PBEsol (partly with r²SCAN force constants) + T-matrix and Boltzmann transport predicts that Pb on the Ga site (Pb_Ga) in wurtzite gallium nitride (P6_3mc) (-1 charge state, 1 × 10²⁰ defects per cm³, excluding phonon scattering by free carriers) (remark: the same calculation in r2SCAN missed its lab check on dopants that give free carriers) has a mean rate of pure mass-difference scattering of phonons by defects at 1 THz of 0.22 ns⁻¹, a mean rate of pure mass-difference scattering of phonons by defects at 1.5 THz of 1.5 ns⁻¹, a mean rate of pure mass-difference scattering of phonons by defects at 2 THz of 7.4 ns⁻¹, a mean rate of pure mass-difference scattering of phonons by defects at 3 THz of 150 ns⁻¹, a mean rate of pure mass-difference scattering of phonons by defects at 4 THz of 56 ns⁻¹ and a mean rate of pure mass-difference scattering of phonons by defects at 6 THz of 33 ns⁻¹.
r²SCAN + T-matrix and Boltzmann transport gives C on the O site (C_O) in argutite (germanium dioxide) (q = -1, S = 1/2, n_def = 1 × 10²⁰ cm⁻³, no scattering by free electrons or holes) (remark: this method missed its lab check on dopants that give free carriers; leaves out scattering by the defect's spin or reorientation) a mean rate of pure mass-difference scattering of phonons by defects at 1.5 THz of 0.00045 ns⁻¹, a mean rate of pure mass-difference scattering of phonons by defects at 2 THz of 0.0014 ns⁻¹, a mean rate of pure mass-difference scattering of phonons by defects at 3 THz of 0.0062 ns⁻¹, a mean rate of pure mass-difference scattering of phonons by defects at 4 THz of 0.017 ns⁻¹, a mean rate of pure mass-difference scattering of phonons by defects at 6 THz of 0.12 ns⁻¹ and a mean rate of pure mass-difference scattering of phonons by defects at 8 THz of 0.78 ns⁻¹.
HSE06 (partly with r²SCAN force constants) + T-matrix and Boltzmann transport predicts that Cu on the C site (Cu_C) in 3C-silicon carbide (F-43m) (neutral defect with 3 unpaired electrons, concentration 1 × 10²⁰ cm⁻³) (remark: the same calculation in r2SCAN missed its lab check; leaves out scattering by the defect's spin or reorientation; from a small supercell, whose images affect the defect strongly) has a mean rate of pure mass-difference scattering of phonons by defects at 2 THz of 0.25 ns⁻¹, a mean rate of pure mass-difference scattering of phonons by defects at 3 THz of 1.6 ns⁻¹, a mean rate of pure mass-difference scattering of phonons by defects at 4 THz of 7.1 ns⁻¹, a mean rate of pure mass-difference scattering of phonons by defects at 6 THz of 110 ns⁻¹, a mean rate of pure mass-difference scattering of phonons by defects at 8 THz of 120 ns⁻¹ and a mean rate of pure mass-difference scattering of phonons by defects at 12 THz of 51 ns⁻¹.